| compound | case | functional | remark | result |
|---|---|---|---|---|
| hydrogen interstitial near the heterointerface of an amorphous Al2O3 film on amorphous InGaZnO4 | 4.5 Å into the amorphous InGaZnO4 from interface 1, bonded to 1 O at charge +1, bonded to 1 Ga at charge -1 | r²SCAN | one site in one model; one charge is only metastable; the H stays a proton, with its electrons on the stack's own atoms; its depth differs with its charge; the same calculation in HSE06 missed its lab check | transition level above valence band of amorphous InGaZnO4 (+1/0) 4.45 eV |
| O vacancy with added N near the amorphous SiO2/amorphous InGaZnO4 interface | 0.8 Å into the amorphous InGaZnO4 from interface 1 | TASK | one site in one model; includes a wider rearrangement of the stack; the same calculation in HSE06 missed its lab check | transition level above valence band of amorphous InGaZnO4 (+3/0) 1.06 eV |